DFT results

r²SCAN ΔSCF predicts that an In atom (with a share of the trapped electrons; neighbours O at 2.27, 2.41 and 2.46 Å; nearest metal Ga at 3.30 Å; 2.51 Å from the defect) at interstitial H (charge -1; as a hydroxyl; nearest metals Zn at 2.5 Å, In at 2.5 Å, In at 2.6 Å, Zn at 2.6 Å and In at 3.6 Å) in InGaZnO4 (amorphous, low density, 5.24 g/cm³) (remark: not checked against measurements; a learned potential made the glass; metals trap two of the electrons, and in HSE06 such forms are almost never as stable as charge +1; includes a lasting rearrangement of the glass; without the cell's charged background, about 0.2 eV higher per unit of positive charge) has an In 3d BE shift vs. mean In BE of the defect-free film of -0.25 eV.